Calculated properties

crystal  system  method  remark  result
clean iridium (111) surface  reaction SiCl4 → SiCl3* + Cl* (dissociative adsorption), cell cross-section 1.02 nm² parallel to the surface  rev-vdW-DF2//r²SCAN+rVV10  r2SCAN+rVV10 missed its lab check on barriers  Ea from the adsorbed state 0.01 eV; TS energy vs. separated reactants -0.83 eV; reverse activation barrier Ea(rev) 0.84 eV; energetic span of the reaction path (largest rise from any state to a later one) 0.01 eV
(011̄2) surface of InF₃  ligand transfer F* + SiCl4 → Cl* + SiFCl3, which hands Cl to a top In atom (originally bonded to 6 F; already with 2 Cl in place of as many F), simulation cell with a 1.17 nm² cross-section parallel to the surface  RPBE//r²SCAN+rVV10  r2SCAN+rVV10 missed its lab check on barriers; a higher saddle may lie on the way; the saddle covers only a later part of the step  Ea from the adsorbed state 1.52 eV; ETS relative to the separated reactants 2.18 eV; max_(i<j) (Ej − Ei) along the reaction path, including desorption 2.18 eV
hydroxylated α-cristobalite SiO₂(101) with 4.9 single silanols per nm²  reaction O-Ni(C5H5)* + NH3 → O-Ni(NH2)* + CpH (co-reactant's ligand exchange; following O-H* + NiCp2 → O-Ni(C5H5)* + CpH; the grafted Ni is bonded to one O of the surface), cell cross-section 1.63 nm² parallel to the surface  rev-vdW-DF2//r²SCAN+rVV10  r2SCAN+rVV10 missed its lab check on barriers  Ea from the adsorbed state 2.15 eV; TS energy vs. separated reactants 1.26 eV; reverse activation energy from the adsorbed products 0.70 eV; ΔE‡_overall, largest rise from any state to a subsequent one, desorption step included 2.31 eV
otherwise H-terminated Ge(001)-(2×1) with a top layer of Si  reaction Cl* + H* → HCl(g) (recombinative desorption) at the two atoms of one dimer (Si-Cl and Si-H), cell cross-section 2.56 nm² parallel to the surface  RPBE//r²SCAN+rVV10  r2SCAN+rVV10 missed its lab check on barriers; no saddle was found  E_act 2.43 eV
bare InP(111)A-(2×2)  reaction AsH2C(CH3)3(g) → AsHC(CH3)3* + H* (dissociative adsorption; AsHC(CH3)3 goes to the In atom and H to the P atom) at two bonded surface atoms (bare In and bare P), cell cross-section 1.80 nm² parallel to the surface  RPBE//r²SCAN+rVV10  r2SCAN+rVV10 missed its lab check on barriers  Ea from the adsorbed state 0.90 eV; TS energy vs. separated reactants 0.91 eV; reverse activation barrier Ea(rev) 1.12 eV
fluorinated β-Ga₂O₃(010) with surface densities of 2.9 nm⁻² terminal F and 8.7 nm⁻² bridging F  etch step *GaF2 + *O + HF(g) + H2O(g) → *GaF2-F + *O-H + H2O(g) (HF splitting its H-F bond over GaF2 and O, with H2O as the proton's relay), at a site with one Ga that starts bonded to F at 1.75, F at 1.99, O at 1.87, O at 1.87 and O at 2.05 Å, 1.37 nm² cell  r²SCAN+rVV10  not checked against measurements; a barrierless path may exist; a higher saddle may lie on the way; the surface is metastable, as it has a lower form  Ea (from the adsorbed state) 1.38 eV; ETS (relative to separated reactants) -1.44 eV; ΔE_overall (maximum of later-state minus earlier-state energy, incl. desorption) 2.22 eV
clean NiO(100)  etch step SOCl2(g) → Cl (on 1 Ni) + SOCl (on 2 Ni and 1 O), with the surface's Ni-O parted (SOCl2 breaking its S-Cl bond), simulation cell with a 1.38 nm² cross-section parallel to the surface  r²SCAN+rVV10  not checked against measurements; no Hubbard U; the path starts from an adduct; the saddle covers only a later part of the step; the saddle may be that of another motion  reaction barrier with respect to the path's starting point 0.71 eV; ETS relative to the separated reactants -1.38 eV
clean InAs(110) surface  etch step *In + *AsH2 + HF(g) → *In-F + AsH3(g) (HF turning AsH2 into AsH3; once the site has reacted with 2 HF), computational cell spanning 1.57 nm² in the surface plane  HSE06-D3(BJ)//r²SCAN+rVV10  not checked against measurements; a higher saddle may lie on the way; the saddle covers only a later part of the step  Ea (from the adsorbed state) 0.39 eV; ETS (relative to separated reactants) -0.23 eV; ΔE_overall (maximum of later-state minus earlier-state energy, incl. desorption) 1.48 eV
Si(100)-(2×1), with one Cl on each dimer atom  etch step (*Si)2(*SiCl)SiCl + CF3(g) → (*Si)2SiCl(CF3) + *SiCl• (CF3• breaking the Si-Si dimer bond), 1.18 nm² cell  r²SCAN+rVV10  this method missed its lab check on barriers; a lower path may exist; semilocal DFT tends to lower or remove radicals' barriers  Ea (from the adsorbed state) 0.76 eV; ETS (relative to separated reactants) 0.58 eV; backward barrier 0.86 eV; overall Ea (max. rise from any state to a later state) 0.76 eV
bare GaAs(110)  reaction AsH3(g) → AsH2* + H* (dissociative adsorption; AsH2 goes to the Ga atom and H to the Sb atom) at two bonded surface atoms (bare Ga and bare Sb), cell cross-section 1.35 nm² parallel to the surface  rev-vdW-DF2//r²SCAN+rVV10  r2SCAN+rVV10 missed its lab check on barriers  Ea from the adsorbed state 1.01 eV; TS energy vs. separated reactants 0.51 eV; reverse activation barrier Ea(rev) 0.52 eV
otherwise adsorbate-free GaAs(110) surface  reaction H* + H* → H2(g) (recombinative desorption) at two bonded surface atoms (Al-H and As-H), cell cross-section 1.35 nm² parallel to the surface  RPBE//r²SCAN+rVV10  r2SCAN+rVV10 missed its lab check on barriers; a higher saddle may lie on the way  E_act 1.13 eV; reverse activation energy from the adsorbed products 1.07 eV
clean rutile GeO₂(110) surface  etch step NF3(g) → F (on 1 Ge) + NF2 (on 1 O) (NF3 breaking its N-F bond), computational cell spanning 1.07 nm² in the surface plane  RPBE//r²SCAN+rVV10  not checked against measurements; sensitive to the slab's thickness  Ea (from the adsorbed state) 0.52 eV; ETS (relative to separated reactants) 0.79 eV; backward barrier 1.53 eV; overall Ea (max. rise from any state to a later state) 0.79 eV
fluorinated wurtzite ZnO(10-10), with 11.9 F per nm²  ligand transfer F* + Zn(C2H5)2 → C2H5* + ZnF(C2H5), which hands C2H5 to a top Zn atom (originally bonded to 4 F and 1 O), 1.34 nm² cell  RPBE//r²SCAN+rVV10  r2SCAN+rVV10 missed its lab check on barriers; its electronic state is in doubt; other bonds change too; the saddle may be that of another motion; the surface is metastable, as it has a lower form  Ea from the adsorbed state 0.30 eV
otherwise adsorbate-free InN(112̄0) surface  reaction NH3(g) + C2H5* → NH2* + C2H6(g) (exchange with a surface group; the molecule's H atom bonds to the surface group's C atom, and the rest of the molecule stays on the surface) at a surface In atom, next to an H-covered N atom, in-plane cell area 1.40 nm²  RPBE//r²SCAN+rVV10  not checked against measurements; the barrier may be largely the molecule's release from another site  Ea from the adsorbed state 1.72 eV; TS energy vs. separated reactants 0.74 eV; reverse activation energy from the adsorbed products 0.54 eV
clean MgO(100)  ligand transfer O* + SOF2 → O-SOF* + F*, which hands F to a top Mg atom (originally bonded to 5 O), simulation cell with a 1.41 nm² cross-section parallel to the surface  HSE06-D3(BJ)//r²SCAN+rVV10  not checked against measurements; other bonds change too; the saddle may be that of another motion  Ea from the adsorbed state 1.54 eV; ETS relative to the separated reactants -0.23 eV
Ge(110), with one H on each top Ge atom  etch step (*Ge)(*GeH)GeBr2 + HBr(g) → (*Ge)GeBr3 + *GeH2 (HBr breaking the Ge-Ge chain bond; once the site has reacted with 1 HBr), 1.36 nm² cell  HSE06-D3(BJ)//r²SCAN+rVV10 with a ωB97M-V cluster correction  r2SCAN+rVV10 missed its lab check on barriers; other bonds change too  Ea (from the adsorbed state) 1.51 eV; ETS (relative to separated reactants) 1.26 eV; backward barrier 1.20 eV; overall Ea (max. rise from any state to a later state) 1.51 eV